DFT results

Calculations on F-doped amorphous Ga-Zn-O (one F_O, Ga:Zn = 1:5) (charge -1, as a fluoride ion, with two electrons trapped near it, with F bonded to Zn at 1.98 Å, Zn at 2.05 Å) with r²SCAN (remark: a learned potential made the glass; in a larger cell the conduction band may take its electrons) yield a highest harmonic wavenumber of the defect's atoms, with the host held of 363 cm-1 and a Bader charge of that F of -0.80 e.
Calculations on the reaction [C5H7O2]* + Mo(CO)6 → [C5H7O2]Mo(CO)5* + CO at a full inhibitor layer of acetylacetone (enol) (bound by Hacac + NH2* → C5H7O2* + NH3; 3.4 per nm²) on amorphous Si3N4 with 4.3 NH2 and 4.3 NH per nm² (1.16 nm² cell, gas at 10 Pa) with transition-state theory on HSE06-D3(BJ)//r2SCAN+rVV10 (remark: not checked against measurements; its edge-sharing tetrahedra may be unusually reactive; one patch of a glass that a learned potential made; the slab has a lower form; with estimated vibrations) yield a Arrhenius activation energy of the reaction from the adsorbed state (250 °C) of 1.16 eV, a log10 of the rate constant of the reaction from the adsorbed state in s⁻¹ (250 °C) of 1.9, a log10 of the reverse rate constant in s⁻¹ (250 °C) of 9.3 and a log10 of the reaction probability per collision (250 °C) of -10.7.
Calculations on rhodium replacing silicon in 4H-SiC in P6₃mc, #186 (4H polytype, hexagonal (h) Si site, charge +1, no free-carrier scattering, 1e20 defects/cm³, averaged over directions) with PBEsol (partly with r2SCAN force constants) + T-matrix and Boltzmann transport (remark: the same calculation in r2SCAN missed its lab check on dopants that give free carriers; from a small supercell, whose images affect the defect strongly) yield a lattice thermal conductivity at 300 K (with only the defect's mass change) of 174 W/(m K).
With r2SCAN-D4//PBE0-D3(BJ), we obtain for the gas-phase reaction Ta(NMe2)2 → Ta(NMe2) + NMe2 (remark: not checked against measurements) a bond dissociation enthalpy at 298 K of 380.7 kJ/mol.